When CoF6K2 (Fm-3m) is calculated with r²SCAN+U, the energy above hull is 0.0 meV/atom and the density is 3.18 g/cm³.
When C10H21NO7 (P21) is calculated with r²SCAN+rVV10, the electrons per atom (filled shells, N 2p) is 3.8 and the band centre from the valence band top (filled shells, N 2p) is -5.26 eV.